Calculated properties

HSE06 (partly with r²SCAN force constants) + T-matrix and Boltzmann transport run on alpha-Ga2O3, arsenic substitutional on oxygen, q = -1, defect density 1×10²⁰ cm⁻³, without phonon-carrier scattering, orientational average (remark: the same calculation in r2SCAN missed its lab check on dopants that give free carriers) finished: lattice thermal conductivity κ_L at 300 K in the mass-only approximation for defect scattering = 14.3 W/(m K)